At the PBEsol level, AgSbS (space group C2/m, no. 12) (P = 4.5 GPa) (remark: without LO-TO splitting) shows a maximum zone-center phonon frequency (no LO-TO splitting) of 267 cm^-1.
At the PBEsol level, Zn2Ba2SiGe (space group P-6m2, no. 187) (fixed Ba2Zn2SiSn cell) (remark: without LO-TO splitting) shows a maximum zone-center phonon frequency (no LO-TO splitting) of 218 cm^-1.
At the MS1 level, MnIrBr6 (space group R-3) shows a calculated E_gap of 0.0 eV.
In experiments on unstrained GaAs (sphalerite, F-43m), the band gap is 1.42 eV (298 K). At the N12-SX level, zinc-blende GaAs (space group F-43m) (+3.6% uniaxial strain along [111]) shows a calculated E_gap of 1.1 eV.
According to PBEsol, In4GaBP6 (space group C222) has a lowest zone-centre optic mode frequency (negative when imaginary) of 60.51 cm^-1, an isotropic average of the lattice thermal conductivity tensor at 300 K of 16.60 W/m·K and an average κ_L at 300 K (isotopically pure) of 16.71 W/m·K.
According to GW (G0W0 from HSE06), Pb3Nb2O8 (space group R-3m) (on the lattice of Ba3Nb2O8) has a calculated smallest direct gap of 4.721 eV.
According to AFQMC, AgCsBr2 (space group R-3m, no. 166) has an E_coh per atom of 2.814 eV atom⁻¹.
At the r2SCAN level, PbSr2 (space group Fm-3m, no. 225) (remark: without LO-TO splitting) shows a maximum zone-center phonon frequency (no LO-TO splitting) of 111 cm^-1.
At the rMS-RPBEl level, Rb2Li2Cd2SeS3 (space group C2) shows a ΔE_f of -1.0 eV atom⁻¹.
According to PBEsol, Ni3W (space group P6_3/mmc, no. 194) has an electronic DOS in a window of about ±0.2 eV centered on the Fermi energy of 0.952 states/eV per atom, a shear modulus (VRH average) of 106.2 GPa, a VRH Young's modulus of 281.5 GPa, a stiffness matrix element C11 of 434.7 GPa, a stiffness matrix element C12 of 224.9 GPa and a stiffness matrix element C13 of 152.3 GPa.
According to PBEsol+DMFT, InRu2Zr (space group Cmmm, no. 65) has a maximum long-time d-shell magnetic moment in the paramagnetic phase of 0.047 μB, a highest instantaneous on-site magnetic moment of the d electrons of 1.461 μB and a m*/m_band of 1.120.
At the BLYP level, Rh2In2Sn (space group P-3m1) (+3% biaxial strain in the (0001) plane, other dimensions held) shows an electronic DOS in a window of about ±0.2 eV centered on the Fermi energy of 0.730 states/eV per atom, a strain energy of 18.88 meV atom⁻¹ and a mean in-plane normal stress in the tension-positive convention of 4.500 GPa.